crystal	space group	system	method	result	experimental value
CoPSe	Pbca	-	r2SCAN+rVV10	density ρ 6.41 g/cm^3; energy above the lowest-energy combination of other phases -54 meV per atom; atomization energy per atom 4.25 eV per atom	density = 6.39 g/cm³ (pararammelsbergite type, 298 K, X-ray density)
defect chalcopyrite mercury gallium telluride(102) slab	I-4	-	r2SCAN+rVV10	surface energy per unit area 0.47 J/m^2	-
dicalcium aluminate	Ima2	-	r²SCAN	calculated band gap 4.35 eV	-
In8TcAs7S32	I-4	-	r²SCAN	ΔEf -0.32 eV per atom	-
ZnNiP2O7	P21/c	-	r2SCAN+U	bulk modulus B0 131 GPa	-
Y2NiAlGe5(113) slab	Amm2	nonmagnetic calculation	r²SCAN	surface energy per unit area 1.05 J/m^2	-
Pd2In(210) slab	Pnma	-	r²SCAN	Ead of O using r²SCAN 1.072 eV; *OOH adsorption energy ΔE from r2SCAN 3.53 eV; difference in adsorption energy (O minus OOH) at the r2SCAN level -2.46 eV	-
Cu2Au6Ga	P42/mnm	neutral vacant copper site	r²SCAN	change in net magnetic moment per vacancy 0.00 Bohr magnetons	-